1. CH3CH2CH2(ads) → CH3CHCH2(ads) + H(ads) on Ti5Si3(0001) with mixed Si/Ti termination: rev-vdW-DF2 (remark: the program warned about an electronic state) r(C···H) of the scissile bond in the transition structure 1.77 Å, magnitude of the imaginary frequency at the transition state in the rigid-slab approximation 368 cm^-1, net atomic Bader charges summed over the adsorbate in the transition state -1.17 e, ZPE difference between transition state and initial state -0.18 eV
2. the reaction Ru(EtCp)(dmpd)* → Ru(cyclo[C(CHCH3)CHCHCHCH])(dmpd)* + H* on Ru(0001) precovered with 7.5 CO per nm², 1.59 nm² cell, dmpd: 2,4-dimethylpentadienyl: rev-vdW-DF2 r(C···H) of the scissile bond in the transition structure 1.51 Å, magnitude of the imaginary frequency at the transition state in the rigid-slab approximation 876 cm^-1, net atomic Bader charges summed over the adsorbate in the transition state 0.35 e, ZPE difference between transition state and initial state -0.14 eV
3. CH3C(CH2)NCCHN(ads) → CH3C(CH)NCCHN(ads) + H(ads) on CoSi2(110) with mixed Co/Si termination: rev-vdW-DF2 r(C···H) of the scissile bond in the transition structure 1.70 Å, magnitude of the imaginary frequency at the transition state in the rigid-slab approximation 572 cm^-1, net atomic Bader charges summed over the adsorbate in the transition state -2.65 e, ZPE difference between transition state and initial state -0.12 eV
4. reaction Mo(CH2CHCH2)Cp(CO)2* → Mo(CH2CCH2)Cp(CO)2* + H* on Mo(321) precovered with 1.8 (Cp) per nm², 1.67 nm² surface supercell: rev-vdW-DF2 r(C···H) of the scissile bond in the transition structure 1.60 Å, magnitude of the imaginary frequency at the transition state in the rigid-slab approximation 891 cm^-1, net atomic Bader charges summed over the adsorbate in the transition state -3.17 e, ZPE difference between transition state and initial state -0.14 eV
5. CHCHCCHCCH(a) → CHCHCCHCC(a) + H(a) on the Ir(100) facet: rev-vdW-DF2 r(C···H) of the scissile bond in the transition structure 1.48 Å, magnitude of the imaginary frequency at the transition state in the rigid-slab approximation 876 cm^-1, net atomic Bader charges summed over the adsorbate in the transition state -0.85 e, ZPE difference between transition state and initial state -0.14 eV